Calculated properties

[r²SCAN] Ni2Si (space group Pnma), B migration by the interstitial mechanism, at the highest saddle for diffusion within the (100) plane, B next to 4 Ni and 2 Si: lower vibrational energy ħω of B perpendicular to the migration path (host atoms fixed) = 72 meV, higher vibrational energy ħω of B perpendicular to the migration path (host atoms fixed) = 109 meV
[r²SCAN] MoN (space group Pnma), B migration by the interstitial mechanism, at rest B takes a site of N and pushes that atom out, at the highest saddle for diffusion in three dimensions, B next to 2 N: lower vibrational energy ħω of B perpendicular to the migration path (host atoms fixed) = 78 meV, higher vibrational energy ħω of B perpendicular to the migration path (host atoms fixed) = 109 meV
[r²SCAN] hexagonal MoP (space group #187), diffusion of interstitial boron, at the highest-energy transition state for diffusion along [001], B coordinated by 3 Mo and 3 P: lower vibrational energy ħω of B perpendicular to the migration path (host atoms fixed) = 72 meV, higher vibrational energy ħω of B perpendicular to the migration path (host atoms fixed) = 72 meV
[r²SCAN] hexagonal NbSi2 (space group #180), diffusion of interstitial boron, B surrounded by 1 Si and 1 Nb at the rate-determining saddle point for three-dimensional diffusion: lower vibrational energy ħω of B perpendicular to the migration path (host atoms fixed) = 49 meV, higher vibrational energy ħω of B perpendicular to the migration path (host atoms fixed) = 126 meV